Calculated properties

We ran r²SCAN-D4//ωB97X-D3(BJ) on the gas-phase dissociative electron attachment e⁻ + SnH3(SiMe3) → SnH2(SiMe3) + H⁻ (remark: not checked against measurements) and found that its thermochemical threshold energy at 0 K is 2.33 eV.

When the gas-phase dissociative ionization e⁻ + GeCl2(OEt) → GeCl2⁺ + OEt + 2 e⁻ is calculated with B2GP-PLYP-D3(BJ)//ωB97X-D3(BJ) (remark: not checked against measurements; a structure keeps a stray imaginary mode), the thermochemical threshold energy at 0 K is 11.85 eV.

When the gas-phase ion-pair formation e⁻ + In(CH2tBu)Cl2 → InCl2⁻ + CH2tBu⁺ (rearranged) + e⁻ is calculated with PBE0-D3(BJ)//ωB97X-D3(BJ) (remark: not checked against measurements), the thermochemical threshold energy at 0 K is 5.75 eV.

We ran PBE0-D3(BJ)//ωB97X-D3(BJ) on the electron-induced heterolytic dissociation MnCl(CO)$_2$ → MnCl(CO)⁻ + CO⁺ in the gas phase (remark: not checked against measurements) and found that its thermochemical threshold energy at 0 K is 13.48 eV.

When the gas-phase ion-pair formation e⁻ + FeOCl → FeCl⁺ + O⁻ + e⁻ is calculated with B2GP-PLYP-D3(BJ)//ωB97X-D3(BJ) (remark: not checked against measurements; a ground state's spin is unsure), the thermochemical threshold energy at 0 K is 11.24 eV.

We ran PBE0-D3(BJ)//ωB97X-D3(BJ) on the gas-phase dissociative electron attachment e⁻ + (SiMe2OMe)2O → (CH3)2SiOSi(CH3)2OCH3 + OCH3⁻ (parent molecule: 1,3-dimethoxytetramethyldisiloxane) (remark: not checked against measurements) and found that its thermochemical threshold energy at 0 K is 3.54 eV.

We ran PBE0-D3(BJ)//ωB97X-D3(BJ) on the reaction P(O)H(g) + e⁻ → PO⁺(g) + H(g) + 2e⁻ (remark: not checked against measurements) and found that its thermochemical threshold energy at 0 K is 11.29 eV.

When the gas-phase dissociative ionization e⁻ + TiCl3Br → TiCl2Br⁺ + Cl + 2 e⁻ is calculated with ωB97M-V//ωB97X-D3(BJ) (remark: not checked against measurements), the thermochemical threshold energy at 0 K is 12.70 eV.

When the Cl-loss channel forming MoH⁻ in DEA to gaseous MoHCl is calculated with ωB97M-V//ωB97X-D3(BJ) (remark: not checked against measurements; a ground state's spin is unsure), the thermochemical threshold energy at 0 K is 3.43 eV.

When the capture of a free electron by vapor-phase P(CF$_3$)$_2$ with dissociation to P(CF$_3$)⁻ + CF$_3$ is calculated with B2GP-PLYP-D3(BJ)//ωB97X-D3(BJ) (remark: not checked against measurements), the thermochemical threshold energy at 0 K is 0.90 eV.

We ran B2GP-PLYP-D3(BJ)//ωB97X-D3(BJ) on the gas-phase dissociative electron attachment e⁻ + Mo(NtBu)2H2 → Mo(NtBu)2H + H⁻ (remark: not checked against measurements) and found that its thermochemical threshold energy at 0 K is 2.62 eV.

When the Cl-loss channel forming TaF⁻ in DEA to gaseous TaFCl is calculated with r²SCAN-D4//ωB97X-D3(BJ) (remark: not checked against measurements; a ground state's spin is unsure), the thermochemical threshold energy at 0 K is 4.61 eV.